{"formula": "C17H9Cl2NO3Pb", "sg": "#2", "case": "(100) slab, top layer H, then Cl, from the bulk band edges", "xc": "HSE", "EA [eV]": 4.27}
{"formula": "melilite-type strontium zinc silicate", "case": "(101) slab, top layer O (out of SiO3), then Sr, SiO2 (out of SiO3) and ZnO, from the bulk band edges", "xc": "r²SCAN", "EA [eV]": 1.33}
{"formula": "BaNdInO4", "sg": "#14", "case": "(001) slab, top layer O, then In, from the bulk band edges", "xc": "HSE", "remark": "4f levels left out", "EA [eV]": 1.77}
{"formula": "β-NaFeO2-type magnesium tin nitride", "case": "(100) slab, top layer MgSnN2, then MgSnN2, from the bulk band edges", "xc": "HSE", "EA [eV]": 3.67}